When a single Pt adatom on monolayer h-BN under 1.5% of biaxial tension is calculated with transition-state theory on PBEsol with r²SCAN+rVV10's prefactor (remark: the same calculation in r2SCAN+rVV10 missed its lab check on barriers), the per-path rate constant for hopping in the lowest-barrier direction at 25 °C is 0.040 s⁻¹, the per-path rate constant for hopping in the lowest-barrier direction at 100 °C is 22 s⁻¹, the per-path rate constant for hopping in the lowest-barrier direction at 250 °C is 29000 s⁻¹ and the per-path rate constant for hopping in the lowest-barrier direction at 400 °C is 1.6e+06 s⁻¹.
When an isolated In adatom on the bare TiC(100) surface is calculated with transition-state theory on rev-vdW-DF2 with r²SCAN+rVV10's prefactor (remark: the same calculation in r2SCAN+rVV10 missed its lab check on barriers; only a scale, as the barrier is under 3 kT), the per-path rate constant for hopping in the lowest-barrier direction at 400 °C is 5.7e+10 s⁻¹.
We ran transition-state theory on PBEsol with r²SCAN+rVV10's prefactor on a single Sb adatom on Al(111) (remark: the same calculation in r2SCAN+rVV10 missed its lab check on barriers) and found that its per-path rate constant for hopping in the lowest-barrier direction at 25 °C is 9.8e+08 s⁻¹, its per-path rate constant for hopping in the lowest-barrier direction at 100 °C is 4.6e+09 s⁻¹, its per-path rate constant for hopping in the lowest-barrier direction at 250 °C is 2.6e+10 s⁻¹ and its per-path rate constant for hopping in the lowest-barrier direction at 400 °C is 7e+10 s⁻¹.
When a cobalt adatom on niobium (100) is calculated with transition-state theory on RPBE with r²SCAN+rVV10's prefactor (remark: the same calculation in r2SCAN+rVV10 missed its lab check on barriers), the per-path rate constant for hopping in the lowest-barrier direction at 25 °C is 3.7e-06 s⁻¹, the per-path rate constant for hopping in the lowest-barrier direction at 100 °C is 0.015 s⁻¹, the per-path rate constant for hopping in the lowest-barrier direction at 250 °C is 190 s⁻¹ and the per-path rate constant for hopping in the lowest-barrier direction at 400 °C is 36000 s⁻¹.
When a titanium adatom on platinum (100) is calculated with transition-state theory on RPBE with r²SCAN+rVV10's prefactor (remark: the same calculation in r2SCAN+rVV10 missed its lab check on barriers; the adatom is metastable, as it's lower once it enters or rearranges the surface), the per-path rate constant for hopping in the lowest-barrier direction at 25 °C is 2.4e-10 s⁻¹, the per-path rate constant for hopping in the lowest-barrier direction at 100 °C is 6.9e-06 s⁻¹, the per-path rate constant for hopping in the lowest-barrier direction at 250 °C is 0.85 s⁻¹ and the per-path rate constant for hopping in the lowest-barrier direction at 400 °C is 570 s⁻¹.
When a single Ir adatom on monolayer WSe2 under 3% of biaxial tension is calculated with transition-state theory on rev-vdW-DF2 with r²SCAN+rVV10's prefactor (remark: the same calculation in r2SCAN+rVV10 missed its lab check on barriers), the per-path rate constant for hopping in the lowest-barrier direction at 25 °C is 2.1e-09 s⁻¹, the per-path rate constant for hopping in the lowest-barrier direction at 100 °C is 5e-05 s⁻¹, the per-path rate constant for hopping in the lowest-barrier direction at 250 °C is 5.0 s⁻¹ and the per-path rate constant for hopping in the lowest-barrier direction at 400 °C is 2900 s⁻¹.